Relaxed structures from a DFT study of a free-standing 0.71 nm thick (111) film of Au (Fm-3m); 3 atomic layers, with 6.8 N atoms/nm² adsorbed in an ordered layer on the top face

They can include metastable forms, forms that only their symmetry keeps from distorting, and reference structures, such as a clean host or a free molecule. Many lattices were held, and may come from another functional.

A film (6 Au and 1 N atoms), relaxed in PBEsol:
7
Lattice="4.3776 2.5274 0 -1.4592 2.5274 0 0 0 19.8" pbc="T T F"
Au 2.895 1.676 7.619
Au -0.001 1.689 7.703
Au 2.848 3.333 9.932
Au 1.42 0.824 10.032
Au 3.879 2.244 12.322
Au 1.152 2.354 12.483
N 0.973 0.566 13.408

A film (6 Au and 1 N atoms), relaxed in PBEsol:
7
Lattice="4.3776 2.5274 0 -1.4592 2.5274 0 0 0 19.8" pbc="T T F"
Au -0.074 1.667 7.631
Au 2.815 1.651 7.624
Au 2.831 3.345 9.912
Au 1.387 0.826 9.966
Au 4.356 2.54 12.21
Au 1.271 2.444 12.353
N 2.887 1.692 13.298

A film (6 Au and 1 N atoms), relaxed in r2SCAN:
7
Lattice="4.3776 2.5274 0 -1.4592 2.5274 0 0 0 19.8" pbc="T T F"
Au 2.806 1.646 7.547
Au -0.08 1.664 7.544
Au 2.835 3.347 9.879
Au 1.397 0.832 9.971
Au 4.355 2.54 12.231
Au 1.259 2.437 12.452
N 2.902 1.701 13.371

A film (6 Au and 1 N atoms), relaxed in PBEsol:
7
Lattice="4.3776 2.5274 0 -1.4592 2.5274 0 0 0 19.8" pbc="T T F"
Au -0.117 1.677 7.581
Au 2.817 1.686 7.564
Au 1.382 0.857 9.881
Au 2.803 3.363 9.897
Au 4.346 2.569 12.189
Au 1.626 2.683 12.419
N 1.42 0.879 13.303

A film (6 Au and 1 N atoms), relaxed in r2SCAN:
7
Lattice="4.3776 2.5274 0 -1.4592 2.5274 0 0 0 19.8" pbc="T T F"
Au -0.212 1.622 7.423
Au 2.752 1.648 7.472
Au 1.298 0.809 9.76
Au 2.716 3.312 9.94
Au 0.085 0.108 12.197
Au 1.765 2.763 12.634
N 1.495 0.923 13.409
